Computed values

SrCr2O4 (space group Pnma) / r2SCAN+U / electron DOS mass mde 2.5 mₑ / effective density of states at the conduction band edge at 300 K 9.9e+19 cm⁻³ / spacing of the two lowest conduction bands in the spin channel of the CBM 0.16 eV / mh 6.3 mₑ / density-of-states mass md* for holes 6.2 mₑ / effective DOS Nv (T = 300 K) 3.8e+20 cm⁻³
C24H24N4O4Si (space group P-1) / r2SCAN+rVV10 / conduction-band effective mass 9.20 mₑ
YPd4Ga2 (space group P42/mnm) / r2SCAN meta-GGA / 4p orbital population per Ga atom (occupied states) 2.2 / occupied Ga 4p band center relative to the Fermi level -3.33 eV
SrCaPd2 (space group Fm-3m) / r2SCAN meta-GGA / 4d orbital population per Pd atom (occupied states) 9.7 / occupied Pd 4d band center relative to the Fermi level -2.44 eV